Calculated properties

When a surface Co atom (bonded to 9 Co, and to Cl of the adsorbate; level with the adsorbate-free surface's top heavy atom; one of 3 alike) beside the adsorbed product of the step WCl5 → WCl4* + Cl* on Co(0001) (clean surface) (coverage 1.19 × 10¹⁴ cm⁻²) is calculated with r2SCAN+rVV10 (remark: the program warned about the relaxation's electronic state; the product may have lower forms), the d_min(Co–Co) is 2.41 angstrom, the upper end of the Co–Co bond-length range is 2.54 angstrom and the length of the Co-Cl bond to the adsorbed species is 2.32 angstrom. We ran RPBE//r2SCAN+rVV10 on the reaction O-H* + In(NMe2)3 → O-In(NMe2)2* + HNMe2 (first ligand exchange) on hydroxylated β-Ga2O3 substrate, (010) face, OH site density 5.8 nm^-2 (terminal) and 5.8 nm^-2 (bridging) (1.37 nm² surface cell) (remark: not checked against measurements; a more strongly bound state lies off this path) and found that its ΔE_ads before reaction (negative if bound) is 0.07 eV. When gaseous La(NMe2)3 (name: tris(dimethylamido)lanthanum) is calculated with B2GP-PLYP-D3(BJ)//ωB97X-D3(BJ) (remark: not checked against measurements), the VIE is 7.15 eV, the ionization energy (adiabatic) is 6.50 eV, the vertical electron affinity (VEA) is 0.20 eV, the adiabatic electron affinity (AEA) is 0.37 eV and the anion VDE is 0.46 eV. We ran PBEsol on the band of the Si-Si stretch of SiH2 bonded to Cl and Si (mixed with the motion of the slab's own bonds; one mode per cell) at the reacting site after the step SiH2Cl2(g) → SiH2Cl* + Cl* (at two neighbouring top atoms (bare Si and bare Si)) on otherwise H-covered Si(111) (1.2 nm² cell) (remark: the product may have lower forms; less sure, as it couples to atoms that were held) and found that its wave number (harmonic) is 434 1/cm. When Ag migration by the vacancy mechanism in Ta [Im-3m] (path: the lowest for long-range travel, on Ta's site, paired with a vacancy of Ta) is calculated with PBEsol (remark: this method missed its lab check), the diffusion barrier at -1.5% volume change under isotropic (hydrostatic) strain is 1.051 eV, the diffusion barrier at +1.5% volume change under isotropic (hydrostatic) strain is 0.989 eV, the E_m at -2% biaxial (110) in-plane strain, most favourable orientation is 0.972 eV, the E_m at +2% biaxial (110) in-plane strain, most favourable orientation is 0.872 eV, the migration energy at -1% strain under uniaxial stress along [100], most favorable orientation is 1.032 eV and the migration energy at +1% strain under uniaxial stress along [100], most favorable orientation is 1.025 eV. When the etch step Cl(g) → Cl (on the site's own Ge), with none of the surface's bonds parted, though Ge-Ge is stretched to 3.0 Å (the first reaction of Cl• near the Ge-Si dimer bond of (*Ge)2(*SiCl)GeCl) on Si0.5Ge0.5(100)-(2×1) surface, each dimer atom capped by one Cl (initial Ge coordination: Cl at 2.16, Ge at 2.44, Ge at 2.45, Si at 2.47 Å, lateral cell area 1.22 nm²) is calculated with r2SCAN+rVV10 (remark: one random arrangement of the alloy; without the halogen atom's spin-orbit coupling), the ZPE correction to E_ads before reaction is 0.01 eV. When a Cl atom (bonded to Nb; Cl-Nb 2.33 Å) of intact adsorbed NbCl5 on hydroxylated m-HfO2(-111) with terminal and bridging OH coverages of 2.3 and 2.3 nm⁻² (coverage 0.76 × 10¹⁴ cm⁻²) is calculated with HSE06 ΔSCF on r2SCAN+rVV10 geometries (remark: its lab check passed, but had no case like this; a bond of the surface opens), the Cl 2p3/2 BE (vs. E_vac of the adsorbate-free surface, one-point calibration to experiment) is 203.64 eV. We ran r²SCAN on Pd solute at the Σ9(221)[1-10] STGB in bcc Mo (Mo substitutional site, 2.3 Å off the boundary plane, 1 solute/0.89 nm²) (remark: this method missed its lab check) and found that its ΔE_seg (bulk Mo substitutional reference, negative = exothermic segregation) is -0.99 eV. We ran HSE06 on r2SCAN geometries on a Ga atom (with a share of the trapped electrons; neighbours O at 1.86, 1.88 and 1.95 Å; nearest metal Ga at 2.60 Å; 1.54 Å from the defect) at an O vacancy (charge 0; the missing O was bonded to 1 In and 2 Ga; nearest metals Ga at 1.5 Å, Ga at 1.7 Å, In at 2.7 Å, Ga at 3.3 Å and Zn at 3.6 Å) in amorphous In-Ga-Zn-O (In:Ga:Zn = 3:2:1) (remark: such values missed their lab check; a learned potential made the glass; the sign means little, as η is near 1) and found that its C_Q(⁷¹Ga) is 19.9 MHz and its asymmetry parameter of the nuclear quadrupole interaction is 0.89. When O-site C with added H close to the a-Al2O3/a-InGaZnO4 interface (3.5 Å deep in a-InGaZnO4, measured from interface 2) is calculated with HSE06 (remark: one site in one model; the glass itself may hold the carrier; the passivant doesn't stay bonded at the defect; includes a wider rearrangement of the stack; an unsure charge correction; this method missed its lab check), the thermodynamic charge-state transition energy (+7/+5) measured from the valence band top of amorphous InGaZnO4 is 2.38 eV. When Ge–Si oxidation by Br2(aq) in SiGe modeled as the GeH2(SiH3)-SiH3 cluster (extra explicit H2O: 3, etchant: 1 mol/L, mechanism: one-step oxidation) is calculated with LC-ωPBE-D3(BJ)/SMD//B3LYP-D4 (remark: this method missed its lab check; ωB97M-V's barriers for Ge and SiGe are far above those from measured etch rates), the Gibbs free energy barrier at 25 °C (largest rise from the reactants or any preceding minimum) is 124.9 kJ mol⁻¹ and the per-bond log10 TST rate (rate in s⁻¹) for 1 M etchant at T = 25 °C is -9.1. We ran r²SCAN on hexagonal ZnS [P63mc, no. 186] (wurtzite, uniaxial tension along [0001], all other stress components relaxed) and found that its minimum Zn–S distance at maximum stress among atoms that are neighbors in the unstrained crystal is 2.35 angstrom and its largest separation of initially neighbouring zinc and sulfur atoms at the highest stress reached is 2.62 angstrom. When Fe replacing Hf in ordered Hf0.5Zr0.5O2 [Pc, no. 7] (total magnetic moment 5 μB for q = +1 and 6 μB for q = 0) is calculated with DD-r2SCAN (remark: the same atoms are lower as another defect; the spin is unsure; the host also self-traps holes; such barriers missed their lab check, and real ones can be far lower), the classical barrier to hole trapping by the defect in charge state 0, from configuration-coordinate curves is 0.00 eV and the Marcus barrier for valence-band hole capture by the 0 charge state is 0.01 eV. When the band of the antisymmetric Si-O stretch of O bonded to two Si (one mode per cell) at the reacting site before the step O-SiMe3* + AlMe2(OiPr) → O-AlMe(OiPr)* + SiMe4 (earlier: SiMe3(NMe2) binds at O-H and loses NMe2 as HNMe2) on low-cristobalite SiO2(101) (single-silanol coverage: 4.9 nm⁻²) (cell area 1.6 nm²) is calculated with rev-vdW-DF2 (remark: such values missed their lab check in r2SCAN+rVV10), the wave number (harmonic) is 1042 1/cm. We ran rev-vdW-DF2 on AlH3(N(CH3)3) adsorbed on Al-terminated RuAl(100) precovered with 2.5 (EtCp) per nm² (1.61 nm² cell) (remark: this method missed its lab check on clean surfaces; the layer rearranges into a higher form than its reference, and a lower one may exist; the search may have missed a lower arrangement of the layer) and found that its binding energy to the surface (negative if bound) is -1.45 eV. We ran PBEsol on r2SCAN geometries on interstitially incorporated Ni in amorphous GeSe (most stable site in each amorphous cell, cell-averaged) (remark: not checked against measurements; a learned potential made the glass) and found that its ε(0/-) − E_v is 0.63 eV. When a recoiling W atom in WS2 (2H polytype, bonded to 6 S, 150-atom cell at 0 K, at r2SCAN+rVV10's lattice, kicked about 3° off [0001], 48° from pointing at a bonded neighbour, on a line that passes 0.2 Å from the S atom 4.7 Å ahead) is calculated with r2SCAN molecular dynamics (remark: not checked against measurements), the stored energy of the relaxed damage for a recoil energy of 17.2 eV is 8.29 eV. We ran r2SCAN on HSE06 geometries on Zr replacing Al complexed with a N interstitial in wurtzite AlN (charge +1, spin 1/2, about C1 symmetry, nucleus: Al with 4 N at 1.85 to 1.87 Å, 2.7 Å from the atom with the most spin) and found that its aluminum-27 nuclear quadrupole coupling eQV_zz/h is 8.24 MHz and its local spin population from Voronoi analysis is 0.026 electrons. When an O vacancy with added H and OH near the interface of SiO2 on Si(001) (model 2) (z = 0.8 Å into Si, with z = 0 at interface 1) is calculated with HSE06 (remark: one site in one model; a lower structure may be missing; not checked against measurements), the passivation reaction energy (negative if exothermic) exchanging atoms with H2 molecules and O2 molecules at a Fermi level at mid-gap of Si is -3.28 eV and the passivation reaction energy (negative if exothermic) from H2O (Fermi level at mid-gap of Si) is -0.66 eV. When Hf replacing Al complexed with La replacing Al in α-Al2O3 [R-3c, no. 167] (minimum-energy configuration at every charge state) is calculated with HSE06 (remark: the supercell may bias an open shell's anisotropy; not checked against measurements), the biaxial strain coefficient of the formation energy, (001) plane, tensile strain positive, charge state q = 0 is -994 meV/% and the dE_f/dε (uniaxial stress ∥ [100], tensile ε > 0, q = 0) is -348 meV/%. When an O vacancy holding one H (charge 0; as H on metal; the missing O was bonded to 2 In and 2 Ga; nearest metals Ga at 2.0 Å, In at 2.1 Å, Ga at 2.2 Å, In at 2.2 Å and Zn at 3.4 Å) in amorphous In-Ga-Zn-O (In:Ga:Zn = 2:3:1) is calculated with HSE06 (remark: not checked against measurements; a learned potential made the glass; it may ionize in a larger cell), the energy measured from the midpoint of the two neighbouring charge states' energies (never thermodynamically stable if positive) is 0.29 eV. We ran ωB97X-D3(BJ) on the gas-phase oxidative addition CoCp(CO) + HBr → CoHCpBr(CO) and found that its Hirshfeld partial charge on the Co atom of the first reactant is 0.15 e, its second reactant's reacting Br–H bond length is 1.42 angstrom, its Mayer bond index for the Br-H bond that reacts in the second reactant is 0.99 and its q_Hirshfeld(Br) in reactant 2 is -0.10 e. We ran CCSD(T)//ωB97X-D3(BJ) on the vapor-phase ligand metathesis of W(CH3)6 with AlCl3 giving W(CH3)5Cl and Al(CH3)Cl2 (remark: not checked against measurements) and found that its H(products) − H(reactants) at 298 K is -12.4 kJ mol⁻¹. When an In atom (neighbours O at 2.11, 2.14, 2.20, 2.23 and 2.37 Å; H at 1.92 Å; nearest metal Zn at 2.96 Å; 1.92 Å from the defect) at an O vacancy holding one H (charge -1; as H on metal; the missing O was bonded to 3 In and 1 Ga; nearest metals Ga at 1.8 Å, In at 2.2 Å, In at 2.4 Å, In at 2.5 Å and Ga at 3.4 Å) in amorphous In-Ga-Zn oxide (In:Ga:Zn = 2:1:2) is calculated with r²SCAN (remark: not checked against measurements; a learned potential made the glass; it may ionize in a larger cell; metals trap two of the electrons, and in HSE06 such forms are almost never as stable as charge +1; without the cell's charged background, about 0.2 eV higher per unit of positive charge; with the core hole its sign may differ), the initial-state contribution to the In 1s binding energy shift from the average over In atoms in the defect-free film is -0.21 eV and the ΔE_B(In 1s, initial state) with respect to the same site in the defect-free cell is -0.14 eV. We ran r2SCAN+rVV10 on a rearranged form of bare monoclinic ZrO2(001), after replacing 5.6 O per nm² by S (1.07 nm² cell) (remark: a rebuilt layer, which a real surface needn't reach) and found that its Q_Bader (mean) of added S bound to 2 Zr is -1.10 e and its r(S-Zr), average bond length for added S atoms bonded to 2 Zr is 2.482 angstrom. We ran r²SCAN on Cd replacing Ge in argutite (GeO2) (total magnetic moment 1 μB for q = -1 and 0 μB for q = -2) (remark: such values missed their lab check) and found that its PL band width W(0 K) for electron capture by the -1 state is 0.55 eV. We ran HSE06 on r2SCAN geometries on an O atom (bonded to 1 In and 3 Ga; 2.75 Å from the defect) at an O vacancy holding two H (charge +2; as one H on metal and a hydroxyl; the missing O was bonded to 2 In and 1 Ga; nearest metals Ga at 1.9 Å, In at 2.7 Å, Ga at 3.0 Å, Ga at 3.2 Å and In at 3.4 Å) in amorphous In-Ga-O with In:Ga = 1:2 (remark: such values missed their lab check; a learned potential made the glass) and found that its C_Q(¹⁷O) is 2.27 MHz. When an O atom (bonded to 1 Ga and 3 Zn; 2.95 Å from the defect) at an O vacancy (charge 0; the missing O was bonded to 4 Zn; nearest metals Zn at 1.5 Å, Zn at 1.8 Å, Zn at 1.9 Å, Zn at 2.5 Å and Zn at 3.3 Å) in amorphous Ga-Zn-O with Ga:Zn = 1:5 is calculated with LAK on r2SCAN geometries (remark: such values missed their lab check; a learned potential made the glass), the C_Q(¹⁷O) is -2.73 MHz. We ran r2SCAN+rVV10 on the added Zr atom (originally bonded to 6 F) carrying 1 N2H4 on β-ZrF4(100) bearing one additional ZrF4 unit (1.54 nm² surface cell) and found that its Bader charge of the Zr atom is 2.79 e, its total Bader charge of the ligands is 0.26 e, its displacement of the Zr atom toward the vacuum is -0.03 angstrom, its bond length from the Zr atom to its nearest bonded surface atom is 2.01 angstrom and its number of bonds still linking the Zr atom to the surface is 4. When the band of the antisymmetric deformation of CH3 bonded to N (mixed with the umbrella of CH3 bonded to N; 12 modes per cell) at the reacting site after the step O-H* + Hf(NMe2)4 → O-Hf(NMe2)3* + HNMe2 on β-Si3N4(0001) (OH: 6.0 nm⁻², NH: 6.0 nm⁻²) (cell area 1.5 nm²) is calculated with PBEsol (remark: not checked against measurements; the product may have lower forms; rough, from few k-points), the total in-plane IR intensity per cell (both components added) is 66 km/mol. When Ca replacing Ga complexed with P replacing N in wurtzite GaN (minimum-energy configuration at every charge state) is calculated with r²SCAN (remark: the pair may not be bound; not checked against measurements), the lowest of the three principal elastic dipole components, charge -1, Fermi level pinned to the VBM (positive = lattice dilation) is 24.6 eV, the second-largest principal value of the elastic dipole tensor P_ij at q = -1 with the Fermi level at the valence band edge (positive sign for expansion) is 32.3 eV and the maximum principal elastic dipole, charge -1, E_F − E_VBM = 0 (positive for expansion) is 32.3 eV. We ran r²SCAN on interstitial silver at the 30° Shockley partial with an cadmium core in cubic CdTe [F-43m, no. 216] (Burgers vector 1/6⟨112⟩, line along ⟨110⟩, glide plane (111), core structure: glide set, unreconstructed, one defect per 18.5 Å of line) (remark: not checked against measurements; includes the potential of a charged line, which depends on the cell) and found that its +1/-1 charge-state transition energy at the dislocation core, referenced to the bulk valence band edge is 0.72 eV.